Simulation summary

- CrPt12Ga3 (P4/mmm): r²SCAN modulus of the Cr atomic spin moment with SO coupling 3.05 Bohr magnetons